Relaxed structures from a DFT study of these cases:
- the reaction Al* + F* + CH3COOH(g) → Al(CH3COO)* + HF(g) at the added Al atom (originally bonded to 5 F) on α-AlF3(01-12) with one added AlF3 unit
- the reaction Al(CH3COO)* + 2 F* → AlF2(CH3COO)(g) at the added Al atom (originally bonded to 5 F) on α-AlF3(01-12) with one added AlF3 unit
- the reaction Al* + 3 F* → AlF3(g) at the added Al atom (originally bonded to 5 F) on α-AlF3(01-12) with one added AlF3 unit
- the reaction Al* + 3 F* + CH3COOH(g) → AlF2(CH3COO)(g) + HF(g) at the added Al atom (originally bonded to 5 F) on α-AlF3(01-12) with one added AlF3 unit
- the etch reaction AlF3(s) + CH3COOH(g) → AlF2(CH3COO)(g) + HF(g) of bulk AlF3 (R-3c)
- the added Al atom (originally bonded to 5 F) carrying 1 CH3COO (the surface has 1 F fewer) on α-AlF3(01-12) with one added AlF3 unit

They can include metastable forms and reference structures, such as a clean host or a free molecule. Learned potentials proposed many of the starting structures, and made any amorphous part.

A slab (Al49C2F146H3O2), relaxed in r2SCAN+rVV10 with the first 56 atoms held:
202
Lattice="13.872 0 0 0.5614 13.8607 0 0 0 32.5" pbc="T T F"
F 6.68 0.451 6
F 13.616 0.451 6.001
F 3.353 3.916 6
F 10.285 3.914 6.001
F 6.958 7.379 6.001
F 13.898 7.383 6
F 3.633 10.847 6
F 10.57 10.849 6.001
F 1.965 0.369 7.363
F 8.901 0.369 7.363
F 3.991 1.794 7.396
F 10.927 1.794 7.397
F 5.574 3.834 7.363
F 12.509 3.834 7.362
F 0.663 5.26 7.395
F 7.6 5.259 7.396
F 2.246 7.3 7.363
F 9.181 7.299 7.362
F 4.272 8.725 7.396
F 11.207 8.725 7.395
F 5.854 10.765 7.363
F 12.791 10.765 7.363
F 0.944 12.19 7.396
F 7.88 12.19 7.396
Al 0.153 0.141 7.579
Al 7.089 0.141 7.579
Al 3.762 3.606 7.579
Al 10.697 3.606 7.58
Al 0.434 7.072 7.579
Al 7.37 7.071 7.579
Al 4.042 10.536 7.579
Al 10.978 10.537 7.579
Al 3.605 0.18 7.966
Al 10.541 0.18 7.967
Al 0.277 3.646 7.966
Al 7.214 3.645 7.967
Al 3.886 7.111 7.966
Al 10.822 7.111 7.965
Al 0.559 10.576 7.966
Al 7.494 10.576 7.966
F 6.93 1.913 8.076
F 13.866 1.913 8.076
F 2.002 3.298 8.083
F 8.938 3.297 8.086
F 3.603 5.378 8.076
F 10.539 5.378 8.075
F 5.611 6.763 8.085
F 12.546 6.763 8.082
F 7.211 8.843 8.075
F 14.147 8.843 8.077
F 2.283 10.227 8.084
F 9.219 10.228 8.083
F 3.883 12.308 8.076
F 10.819 12.308 8.077
F 5.891 13.693 8.084
F 12.827 13.693 8.084
F 4.103 3.346 9.447
F 11.04 3.348 9.421
F 0.806 6.805 9.414
F 7.748 6.807 9.426
F 4.418 10.263 9.421
F 11.349 10.268 9.422
F 8.036 13.737 9.424
F 1.075 13.759 9.462
F 3.301 0.614 9.611
F 10.247 0.608 9.62
F 6.959 4.069 9.623
F 13.902 4.054 9.615
F 3.562 7.544 9.608
F 10.504 7.531 9.614
F 7.176 10.994 9.617
F 14.117 10.978 9.619
F 4.57 12.397 10.849
F 5.477 0.601 10.863
F 7.657 2.01 10.906
F 4.275 5.48 10.85
F 11.209 5.482 10.898
F 5.733 7.531 10.86
F 12.662 7.542 10.886
F 0.933 8.92 10.898
F 7.874 8.947 10.901
F 2.403 10.973 10.885
F 9.334 10.993 10.883
F 11.491 12.408 10.878
F 12.404 0.593 10.951
F 0.698 2.006 10.99
F 9.089 4.095 10.975
Al 7.219 0.278 11.144
F 2.135 4.046 11.074
Al 0.542 7.191 11.133
Al 7.476 7.202 11.143
Al 4.155 10.668 11.138
Al 11.089 10.673 11.138
Al 0.288 0.254 11.224
Al 3.92 3.733 11.19
Al 10.824 3.734 11.153
Al 3.762 0.266 11.328
Al 4.018 7.204 11.332
Al 10.947 7.214 11.348
Al 10.679 0.279 11.354
Al 0.39 3.737 11.356
Al 7.374 3.74 11.378
Al 0.689 10.649 11.357
Al 7.621 10.678 11.356
F 12.52 3.355 11.483
F 3.522 2.019 11.64
F 10.405 2.041 11.627
F 5.65 3.359 11.555
F 7.088 5.504 11.625
F 13.994 5.504 11.553
F 2.262 6.867 11.595
F 9.194 6.886 11.612
F 3.766 8.972 11.607
F 10.691 8.977 11.611
F 12.801 10.337 11.611
F 5.869 10.352 11.623
F 7.376 12.442 11.617
F 14.32 12.398 11.625
F 2.587 13.773 11.601
F 9.486 13.797 11.608
F 6.908 0.737 12.901
F 3.858 4.232 12.9
F 10.735 4.186 12.944
F 14.099 7.538 12.907
F 7.164 7.659 12.884
F 10.772 11.139 12.875
F 3.845 11.158 12.884
F 0.04 0.638 12.968
F 4.429 6.971 13.039
F 4.785 13.778 13.025
F 7.756 3.485 13.109
F 0.394 3.651 13.134
F 11.323 6.955 13.07
F 1.074 10.282 13.063
F 7.99 10.418 13.087
F 11.566 13.848 13.073
F 2.193 0.62 14.259
F 4.375 2.079 14.277
F 2.354 7.514 14.323
F 1.247 12.401 14.271
F 11.267 2.134 14.391
F 9.302 7.593 14.418
F 4.517 9.089 14.395
F 11.452 9.075 14.419
F 12.926 10.998 14.393
F 8.109 12.55 14.445
F 9.052 0.623 14.503
F 2.312 3.413 14.483
F 5.797 4.122 14.537
F 7.89 5.619 14.477
Al 7.558 7.347 14.538
Al 4.238 10.831 14.535
Al 11.182 10.813 14.521
F 5.978 11.05 14.466
Al 7.299 0.426 14.556
Al 4.055 3.842 14.639
Al 10.982 3.854 14.63
Al 0.634 7.305 14.57
Al 0.453 0.257 14.698
Al 3.888 0.42 14.778
Al 10.846 0.379 14.898
Al 0.636 3.732 14.943
F 0.891 5.551 14.87
Al 4.123 7.322 14.862
Al 11.054 7.341 14.902
Al 0.822 10.752 14.884
Al 7.752 10.791 14.929
Al 7.529 3.865 14.973
F 3.778 5.56 15.024
F 13.145 13.848 14.999
F 0.216 2.017 15.053
F 9.34 3.518 15.111
F 12.698 4.049 15.145
F 10.766 5.54 15.101
F 5.927 7.027 15.101
F 12.852 7.023 15.093
F 7.428 8.996 15.141
F 2.636 10.489 15.139
F 9.549 10.486 15.092
F 5.65 0.121 15.18
F 7.193 2.059 15.173
F 0.533 8.946 15.155
F 11.049 12.439 15.161
F 4.131 12.513 15.169
F 3.435 1.065 16.408
F 3.869 3.458 16.362
F 3.765 7.756 16.431
O 1.454 13.801 16.405
F 10.653 0.833 16.498
F 10.784 7.736 16.497
F 0.483 11.121 16.475
F 7.484 11.203 16.52
F 1.306 3.596 16.635
F 7.359 4.249 16.58
Al 2.661 2.493 17.333
C 0.692 0.42 17.56
O 1.342 1.416 17.984
H 12.557 0.14 18.058
H 14.119 12.581 18.299
C 14.095 13.662 18.427
F 3.301 2.932 18.777
H 13.65 0.105 19.462

A slab (Al49C2F146H3O2), relaxed in r2SCAN+rVV10 with the first 56 atoms held:
202
Lattice="13.872 0 0 0.5614 13.8607 0 0 0 32.5" pbc="T T F"
F 6.68 0.451 6
F 13.616 0.451 6.001
F 3.353 3.916 6
F 10.285 3.914 6.001
F 6.958 7.379 6.001
F 13.898 7.383 6
F 3.633 10.847 6
F 10.57 10.849 6.001
F 1.965 0.369 7.363
F 8.901 0.369 7.363
F 3.991 1.794 7.396
F 10.927 1.794 7.397
F 5.574 3.834 7.363
F 12.509 3.834 7.362
F 0.663 5.26 7.395
F 7.6 5.259 7.396
F 2.246 7.3 7.363
F 9.181 7.299 7.362
F 4.272 8.725 7.396
F 11.207 8.725 7.395
F 5.854 10.765 7.363
F 12.791 10.765 7.363
F 0.944 12.19 7.396
F 7.88 12.19 7.396
Al 0.153 0.141 7.579
Al 7.089 0.141 7.579
Al 3.762 3.606 7.579
Al 10.697 3.606 7.58
Al 0.434 7.072 7.579
Al 7.37 7.071 7.579
Al 4.042 10.536 7.579
Al 10.978 10.537 7.579
Al 3.605 0.18 7.966
Al 10.541 0.18 7.967
Al 0.277 3.646 7.966
Al 7.214 3.645 7.967
Al 3.886 7.111 7.966
Al 10.822 7.111 7.965
Al 0.559 10.576 7.966
Al 7.494 10.576 7.966
F 6.93 1.913 8.076
F 13.866 1.913 8.076
F 2.002 3.298 8.083
F 8.938 3.297 8.086
F 3.603 5.378 8.076
F 10.539 5.378 8.075
F 5.611 6.763 8.085
F 12.546 6.763 8.082
F 7.211 8.843 8.075
F 14.147 8.843 8.077
F 2.283 10.227 8.084
F 9.219 10.228 8.083
F 3.883 12.308 8.076
F 10.819 12.308 8.077
F 5.891 13.693 8.084
F 12.827 13.693 8.084
F 11.067 3.342 9.417
F 0.813 6.814 9.415
F 7.743 6.806 9.428
F 4.424 10.243 9.412
F 11.357 10.276 9.429
F 8.051 13.728 9.417
F 4.117 3.356 9.464
F 1.072 13.758 9.462
F 3.282 0.625 9.594
F 10.261 0.602 9.626
F 6.898 4.063 9.618
F 13.828 4.087 9.596
F 3.575 7.506 9.625
F 10.497 7.543 9.612
F 7.188 10.997 9.617
F 14.119 10.997 9.618
F 5.479 0.59 10.829
F 4.568 12.386 10.809
F 0.661 2.019 10.917
F 7.624 2.012 10.883
F 2.131 4.064 10.925
F 9.049 4.067 10.868
F 11.195 5.495 10.875
F 5.729 7.514 10.894
F 12.66 7.547 10.861
F 7.879 8.941 10.891
F 0.952 8.957 10.884
F 2.416 10.985 10.873
F 9.352 10.995 10.888
F 11.51 12.418 10.9
F 12.412 0.618 10.962
F 4.262 5.463 10.955
Al 7.227 0.274 11.13
Al 10.795 3.75 11.126
Al 0.542 7.224 11.124
Al 7.48 7.2 11.147
Al 4.166 10.657 11.122
Al 11.108 10.681 11.148
Al 0.292 0.278 11.233
Al 3.878 3.721 11.234
Al 3.761 0.257 11.279
Al 0.394 3.762 11.294
Al 10.951 7.222 11.347
Al 10.699 0.289 11.374
Al 7.342 3.738 11.361
Al 4.013 7.192 11.369
Al 0.703 10.685 11.361
Al 7.638 10.673 11.352
F 3.504 1.997 11.626
F 10.417 2.054 11.622
F 5.61 3.388 11.615
F 12.507 3.443 11.578
F 7.1 5.503 11.621
F 14.01 5.533 11.574
F 2.25 6.897 11.622
F 9.2 6.893 11.619
F 3.778 8.962 11.612
F 10.707 8.983 11.622
F 5.883 10.349 11.608
F 12.821 10.346 11.624
F 7.392 12.438 11.615
F 14.319 12.43 11.628
F 2.59 13.778 11.589
F 9.504 13.811 11.616
F 6.926 0.741 12.869
F 10.456 4.233 12.855
F 7.173 7.661 12.891
F 14.081 7.705 12.856
F 3.865 11.115 12.86
F 10.801 11.152 12.889
F 4.811 13.736 12.95
F 0.074 0.654 12.998
F 0.732 3.54 12.984
F 3.656 4.109 13
F 11.089 0.03 13.1
F 7.704 3.478 13.095
F 4.392 6.927 13.092
F 11.338 6.951 13.075
F 1.103 10.444 13.09
F 8.027 10.39 13.073
F 2.24 0.682 14.238
F 4.307 2.036 14.289
F 12.595 4.248 14.325
F 9.096 0.64 14.436
F 11.226 2.198 14.427
F 0.896 5.659 14.378
F 2.373 7.579 14.417
F 9.317 7.565 14.435
F 4.542 9.036 14.43
F 11.487 9.095 14.419
F 6.012 11 14.42
F 12.962 11.066 14.435
F 8.196 12.526 14.391
Al 7.363 0.403 14.509
Al 10.864 3.916 14.496
F 7.847 5.599 14.459
Al 7.567 7.335 14.542
Al 0.631 7.405 14.496
Al 4.268 10.764 14.505
Al 11.219 10.841 14.538
F 5.705 4.047 14.574
F 1.302 12.568 14.557
Al 3.96 0.316 14.669
Al 0.454 3.929 14.725
Al 0.508 0.476 14.783
Al 3.958 3.753 14.784
Al 10.886 0.424 14.934
F 13.937 2.213 14.947
F 2.173 3.515 14.905
Al 4.131 7.271 14.924
Al 11.081 7.352 14.91
Al 0.854 10.841 14.948
Al 7.786 10.785 14.907
F 5.715 0.034 15.04
Al 7.461 3.843 14.964
F 9.27 3.546 15.089
F 10.744 5.548 15.15
F 5.94 7.006 15.12
F 12.889 7.049 15.1
F 0.516 9.027 15.122
F 7.462 8.985 15.148
F 2.655 10.474 15.123
F 9.588 10.495 15.106
F 4.147 12.443 15.052
F 12.662 0.122 15.162
F 7.193 2.022 15.16
F 3.775 5.496 15.154
F 11.096 12.479 15.161
F 3.693 0.681 16.358
O 13.98 4.413 16.448
F 1.258 0.768 16.459
F 10.563 0.871 16.507
F 3.808 3.105 16.509
F 3.829 7.701 16.505
F 10.826 7.761 16.504
F 7.489 11.23 16.482
F 7.281 4.242 16.569
F 0.536 11.151 16.55
Al 2.623 1.822 17.234
O 1.434 3.099 17.642
C 0.561 3.994 17.559
H 13.241 5.425 18.609
F 3.038 1.335 18.743
C 13.897 4.585 18.813
H 13.348 3.806 19.348
H 0.854 4.879 19.456

A slab (Al49C2F146H3O2), relaxed in r2SCAN+rVV10 with the first 56 atoms held:
202
Lattice="13.872 0 0 0.5614 13.8607 0 0 0 32.5" pbc="T T F"
F 6.68 0.451 6
F 13.616 0.451 6.001
F 3.353 3.916 6
F 10.285 3.914 6.001
F 6.958 7.379 6.001
F 13.898 7.383 6
F 3.633 10.847 6
F 10.57 10.849 6.001
F 1.965 0.369 7.363
F 8.901 0.369 7.363
F 3.991 1.794 7.396
F 10.927 1.794 7.397
F 5.574 3.834 7.363
F 12.509 3.834 7.362
F 0.663 5.26 7.395
F 7.6 5.259 7.396
F 2.246 7.3 7.363
F 9.181 7.299 7.362
F 4.272 8.725 7.396
F 11.207 8.725 7.395
F 5.854 10.765 7.363
F 12.791 10.765 7.363
F 0.944 12.19 7.396
F 7.88 12.19 7.396
Al 0.153 0.141 7.579
Al 7.089 0.141 7.579
Al 3.762 3.606 7.579
Al 10.697 3.606 7.58
Al 0.434 7.072 7.579
Al 7.37 7.071 7.579
Al 4.042 10.536 7.579
Al 10.978 10.537 7.579
Al 3.605 0.18 7.966
Al 10.541 0.18 7.967
Al 0.277 3.646 7.966
Al 7.214 3.645 7.967
Al 3.886 7.111 7.966
Al 10.822 7.111 7.965
Al 0.559 10.576 7.966
Al 7.494 10.576 7.966
F 6.93 1.913 8.076
F 13.866 1.913 8.076
F 2.002 3.298 8.083
F 8.938 3.297 8.086
F 3.603 5.378 8.076
F 10.539 5.378 8.075
F 5.611 6.763 8.085
F 12.546 6.763 8.082
F 7.211 8.843 8.075
F 14.147 8.843 8.077
F 2.283 10.227 8.084
F 9.219 10.228 8.083
F 3.883 12.308 8.076
F 10.819 12.308 8.077
F 5.891 13.693 8.084
F 12.827 13.693 8.084
F 4.13 3.349 9.448
F 11.079 3.346 9.423
F 0.809 6.807 9.416
F 7.748 6.807 9.424
F 4.42 10.254 9.418
F 11.349 10.273 9.425
F 8.04 13.731 9.415
F 1.07 13.764 9.469
F 3.285 0.622 9.6
F 10.249 0.61 9.619
F 6.908 4.073 9.616
F 13.842 4.05 9.614
F 3.568 7.524 9.616
F 10.503 7.539 9.613
F 7.177 11 9.615
F 14.117 10.98 9.619
F 5.468 0.598 10.836
F 4.569 12.394 10.829
F 7.619 2.019 10.877
F 2.138 4.057 10.919
F 9.071 4.08 10.879
F 4.274 5.472 10.921
F 11.21 5.494 10.882
F 5.732 7.525 10.868
F 12.664 7.547 10.882
F 0.941 8.933 10.895
F 7.876 8.951 10.888
F 2.407 10.976 10.88
F 9.338 11 10.883
F 11.49 12.417 10.886
F 12.402 0.607 10.959
F 0.674 2.014 10.976
Al 7.213 0.282 11.127
Al 10.819 3.75 11.137
Al 0.545 7.205 11.132
Al 7.481 7.209 11.139
Al 4.156 10.667 11.13
Al 11.094 10.681 11.143
Al 0.284 0.261 11.246
Al 3.89 3.728 11.195
Al 3.754 0.262 11.298
Al 0.412 3.751 11.336
Al 4.018 7.205 11.348
Al 10.951 7.223 11.349
Al 10.683 0.29 11.36
Al 7.361 3.748 11.351
Al 0.691 10.662 11.362
Al 7.625 10.682 11.35
F 3.512 2.011 11.625
F 10.418 2.059 11.614
F 5.62 3.403 11.613
F 12.53 3.432 11.613
F 7.102 5.511 11.619
F 14.012 5.517 11.565
F 2.262 6.881 11.609
F 9.198 6.894 11.614
F 3.773 8.971 11.612
F 10.693 8.983 11.614
F 12.803 10.34 11.614
F 5.873 10.354 11.615
F 7.377 12.447 11.612
F 14.314 12.404 11.622
F 2.59 13.772 11.596
F 9.482 13.822 11.603
F 6.893 0.751 12.87
F 3.633 4.148 12.946
F 10.535 4.234 12.879
F 14.099 7.596 12.893
F 7.163 7.678 12.877
F 10.777 11.145 12.881
F 3.851 11.153 12.872
F 0.06 0.62 12.986
F 4.793 13.775 12.99
F 11.009 0.013 13.078
F 7.781 3.479 13.067
F 0.765 3.643 13.065
F 4.422 6.96 13.062
F 11.328 6.961 13.075
F 1.077 10.335 13.072
F 8.001 10.416 13.077
F 2.217 0.667 14.286
F 4.314 2.084 14.314
F 11.211 2.18 14.388
F 5.773 4.133 14.365
F 7.883 5.632 14.43
F 2.371 7.559 14.359
F 9.307 7.608 14.418
F 4.538 9.082 14.405
F 11.454 9.095 14.438
F 5.985 11.049 14.434
F 12.927 11.034 14.415
F 1.257 12.458 14.352
F 8.131 12.557 14.409
Al 7.312 0.433 14.515
F 9.046 0.655 14.46
Al 10.903 3.901 14.53
Al 7.565 7.364 14.526
Al 4.244 10.818 14.521
Al 11.188 10.84 14.533
F 12.653 4.188 14.59
Al 0.634 7.364 14.551
Al 3.898 0.371 14.717
Al 4.052 3.851 14.662
F 0.907 5.616 14.736
Al 0.455 0.332 14.793
Al 10.842 0.413 14.91
F 0.156 2.117 14.921
Al 0.553 3.823 14.866
Al 7.491 3.881 14.903
Al 4.136 7.331 14.882
Al 11.06 7.356 14.91
Al 0.83 10.808 14.914
Al 7.758 10.806 14.913
F 12.57 0.046 15.039
F 2.317 3.5 15.003
F 5.664 0.103 15.108
F 7.155 2.072 15.128
F 9.286 3.557 15.108
F 3.816 5.557 15.077
F 10.733 5.555 15.12
F 5.943 7.033 15.108
F 12.859 7.052 15.102
F 7.434 9.01 15.139
F 2.646 10.484 15.129
F 9.551 10.504 15.1
F 4.137 12.496 15.134
F 0.525 8.991 15.151
F 11.036 12.472 15.158
F 0.917 0.25 16.414
F 3.639 0.89 16.445
F 4.313 3.43 16.444
F 10.567 0.892 16.488
F 7.212 4.274 16.497
F 3.805 7.745 16.464
F 10.777 7.731 16.508
F 0.51 11.151 16.506
F 7.465 11.238 16.495
O 0.309 3.911 16.689
Al 3.538 2.275 17.484
C 0.701 3.174 17.633
O 1.905 2.772 17.728
H 13.212 1.771 18.307
C 13.605 2.732 18.662
H 12.778 3.432 18.745
F 4.371 2.03 18.858
H 0.222 2.56 19.616
